Computed values

PBEsol, with HSE06's band energies gives CaHgO₂ (R-3m, rhombohedral) an absolute value of the Seebeck coefficient S at n = 10¹⁸ cm⁻³ (n-type, same model) of 540 uV/K and an electron density-of-states effective mass (HSE06) of 2.38 m_e.